Simulation summary

* iron(III) iodide (FeI₃) in C2/m, no. 12: r²SCAN+U+rVV10 E_form -0.2 eV per atom
* EuGdLuO₄ in Cmc2₁, no. 36: r²SCAN E_form -3.5 eV per atom
* AgMoCl₆ in C2, no. 5: r²SCAN+U+rVV10 E_form -0.8 eV per atom
* CeCo₄B₄ in P4₂/nmc, no. 137: r²SCAN E_form -0.4 eV per atom
* CeRh₆Sb in Fm3̄m, no. 225: r²SCAN E_form -0.5 eV per atom
* LiCo(CO₃)₂ in R3̄, no. 148: r²SCAN E_form -1.6 eV per atom
* K₇Sr₂Ni in C2/m, no. 12: r²SCAN E_form 0.0 eV per atom
* Sc₂OsPt₃Zn₂ in R3m, no. 160: r²SCAN E_form -0.7 eV per atom
* EuGa₂H₈ in C2/m, no. 12: r²SCAN E_form -0.2 eV per atom
* monoclinic lithium metaborate: HSE06 E_form -2.5 eV per atom [experimental value: formation enthalpy -1019.2 kJ/mol (monoclinic, 298 K)]
* Si₂H₆Se in P4₂nm, no. 102: r²SCAN+D4 E_form -0.1 eV per atom
* Lu₂Te₄O₁₁ in C2/c, no. 15: r²SCAN E_form -2.0 eV per atom